DFT results

At the GFN1-xTB (tight binding) level, wurtzite copper monochloride shows a lowest q = 0 optical phonon frequency ν_opt (minus sign if imaginary) of 50.83 cm^-1.

At the PBE level, PtAl2 (space group I4/mmm) shows a lowest q = 0 optical phonon frequency ν_opt (minus sign if imaginary) of 146.9 cm^-1.

According to PET-OMat-S (machine-learned potential), TaTiSi2 (space group R-3m) has a lowest q = 0 optical phonon frequency ν_opt (minus sign if imaginary) of 155.9 cm^-1.

According to PBE, ZnGa2Se4 (space group I-4) (on the lattice of ZnIn2Se4) has a lowest q = 0 optical phonon frequency ν_opt (minus sign if imaginary) of 74.89 cm^-1.

At the MACE-MPA-0 (machine-learned potential) level, NiCuAl (space group P3m1) shows a lowest q = 0 optical phonon frequency ν_opt (minus sign if imaginary) of 107.0 cm^-1.

At the PET-OMat-S (machine-learned potential) level, Pt3Ni3Si2 (space group Pmmm) shows a lowest q = 0 optical phonon frequency ν_opt (minus sign if imaginary) of 35.82 cm^-1.

According to PET-OMat-S (machine-learned potential), Mg₂WGeO₆ (space group R3) has a lowest q = 0 optical phonon frequency ν_opt (minus sign if imaginary) of 94.62 cm^-1.

At the PBEsol level, a two-dimensional structure of gallium monoselenide (GaSe) (εxx = +1.6%, other strain components zero, x ∥ shortest lattice vector) shows a lowest q = 0 optical phonon frequency ν_opt (minus sign if imaginary) of 53.16 cm^-1.

According to PET-OMat-S (machine-learned potential), Sr₂MoCrO₆ (space group P4/mmm) (remark: not the ground state) has a lowest q = 0 optical phonon frequency ν_opt (minus sign if imaginary) of 94.57 cm^-1.

According to PBEsol, α-quartz SiO2 (space group P3121) (-1.2% biaxial strain in the (0001) plane) has a lowest q = 0 optical phonon frequency ν_opt (minus sign if imaginary) of 124.8 cm^-1, an ε∞ (isotropic average) of 2.513, a static refractive index n(0) averaged over directions of 1.585 and a double refraction (ne − no) of 0.015. In the lab, unstrained SiO2 (quartz (amethyst), P3121) shows a size of the birefringence of 0.009 (single crystal). In the lab, unstrained SiO2 (quartz, P3121) shows a refractive index of 1.544 (at 589 nm, birefringent). In the lab, unstrained SiO2 (α-quartz, P3121) shows an electronic permittivity of 2.4.

At the SevenNet-0 (machine-learned potential) level, MgPb (space group P4/mmm) ((001) biaxial strain, ε = +2.4%) (remark: doubtful: it relaxed to a cell whose proportions differ from the given one's by over 8%) shows a lowest q = 0 optical phonon frequency ν_opt (minus sign if imaginary) of 111.5 cm^-1.

At the MACE-MPA-0 (machine-learned potential) level, CuIr (space group P-3m1) shows a lowest q = 0 optical phonon frequency ν_opt (minus sign if imaginary) of 43.30 cm^-1.

According to PBEsol, Ga₄PAsSb₂ (space group P3m1) has a lowest q = 0 optical phonon frequency ν_opt (minus sign if imaginary) of 33.45 cm^-1.

According to Tersoff (force field), SiGe (space group Cm) (-0.8% biaxial strain in the (010) plane) has a lowest q = 0 optical phonon frequency ν_opt (minus sign if imaginary) of 142.2 cm^-1.

According to SevenNet-0+D3(BJ) (machine-learned potential), Na₃AlSiSe (space group Ima2) has a lowest q = 0 optical phonon frequency ν_opt (minus sign if imaginary) of 66.15 cm^-1.

According to BLYP, layered lithium cobalt dioxide ((112̄0) biaxial strain, ε = -1%) has a lowest q = 0 optical phonon frequency ν_opt (minus sign if imaginary) of 217.3 cm^-1.

At the PBE level, Mg₃SeTe₂ (space group P6₃mc) shows a lowest q = 0 optical phonon frequency ν_opt (minus sign if imaginary) of 23.87 cm^-1 and an ε∞ (isotropic average) of 5.278.

At the PET-OMAD-S+D3(BJ) (machine-learned potential) level, Cd2I3Cl (space group R-3m) shows a lowest q = 0 optical phonon frequency ν_opt (minus sign if imaginary) of 36.64 cm^-1.

According to LDA, CuPt-ordered In2PAs (space group R3m) (+0.5% uniaxial strain along [0001]) has a lowest q = 0 optical phonon frequency ν_opt (minus sign if imaginary) of 47.17 cm^-1.

According to SevenNet-l3i5 (machine-learned potential), Al₂PBi (space group R3̄m) has a lowest q = 0 optical phonon frequency ν_opt (minus sign if imaginary) of 54.64 cm^-1.

According to PBE, BaK₂S₂ (space group P3̄m1) has a lowest q = 0 optical phonon frequency ν_opt (minus sign if imaginary) of 73.31 cm^-1.

At the PBEsol level, GaAlP2 (space group R3m) shows a lowest q = 0 optical phonon frequency ν_opt (minus sign if imaginary) of 89.83 cm^-1.

According to PBEsol, CdZnO₂ (space group Pmc2₁) ((010) in-plane biaxial strain of +2.25%, no out-of-plane cell relaxation) has a lowest q = 0 optical phonon frequency ν_opt (minus sign if imaginary) of 63.31 cm^-1.

According to MACE-MPA-0 (machine-learned potential), wurtzite CdSe (space group P63mc) has a lowest q = 0 optical phonon frequency ν_opt (minus sign if imaginary) of 34.81 cm^-1.

At the MACE-MPA-0 (machine-learned potential) level, TlAlCO (space group P6₃mc) shows a lowest q = 0 optical phonon frequency ν_opt (minus sign if imaginary) of 34.99 cm^-1.

According to PBEsol, InBAsP (space group Pmm2) has a lowest q = 0 optical phonon frequency ν_opt (minus sign if imaginary) of 89.47 cm^-1.

At the vdW-DF level, ReSTe (space group P63mc) shows a lowest q = 0 optical phonon frequency ν_opt (minus sign if imaginary) of 13.65 cm^-1.

According to PBE, Ge₂SiC (space group Pmm2) (uniaxial strain ε = -1% along [010]) has a lowest q = 0 optical phonon frequency ν_opt (minus sign if imaginary) of 129.4 cm^-1.

At the LDA level, InAl₂BP₄ (space group R3m) (with the lattice vectors of InAl₂BAs₄) shows a lowest q = 0 optical phonon frequency ν_opt (minus sign if imaginary) of 62.09 cm^-1.

According to PBE+D3(BJ), Ga₄TeSe₂S (space group P3m1) has a lowest q = 0 optical phonon frequency ν_opt (minus sign if imaginary) of 16.53 cm^-1.

At the PBE level, cubic perovskite strontium titanium trioxide ((001) biaxial strain, ε = +2%) shows a lowest q = 0 optical phonon frequency ν_opt (minus sign if imaginary) of -225.8 cm^-1, an ε∞ (isotropic average) of 6.418, a static refractive index n(0) averaged over directions of 2.533 and a double refraction (ne − no) of 0.033. When unstrained SrTiO3 (Pm-3m) is measured, the refractive index is 2.409 (single crystal, at 589 nm, Verneuil boule). When unstrained SrTiO3 (perovskite, Pm-3m) is measured, the electronic permittivity is 5.2. When unstrained SrTiO3 (phase not stated) is measured, the size of the birefringence is 0.001 (single crystal, 99% 18O-substituted, ferroelectric, approximate low-temperature maximum, zero field, rotating analyzer).

At the PET-MAD-S 1.6 (machine-learned potential) level, In2ScAlN4 (space group Cm) shows a lowest q = 0 optical phonon frequency ν_opt (minus sign if imaginary) of 106.4 cm^-1.